Calculated properties

When the reaction Ta(CH3OH)N* → TaN* + CH3OH* on N-terminated ε-TaN(10-11) is calculated with rev-vdW-DF2 (remark: the barrier may be far too high, as the path may not begin at the reactant's lowest pose), the tantalum-oxygen distance in the activated complex (bond being broken) is 2.88 Å, the TS imaginary mode frequency with a frozen slab (absolute value) is 94 cm-1, the total net Bader charge of the adsorbed species in the TS geometry is 0.29 e and the ZPVE correction to the forward barrier height is -0.01 eV.

When Ta(CH3O)4(ads) → Ta(CH3O)3(ads) + CH3O(ads) on Al3Ta(110) with Al termination is calculated with rev-vdW-DF2, the tantalum-oxygen distance in the activated complex (bond being broken) is 3.21 Å, the TS imaginary mode frequency with a frozen slab (absolute value) is 129 cm-1, the total net Bader charge of the adsorbed species in the TS geometry is -1.86 e and the ZPVE correction to the forward barrier height is -0.04 eV.